Simulation summary

Formula; Symmetry; Functional; Mean atomic volume [Å3/atom]
3R-MoSSe; R3m; LDA; 18.0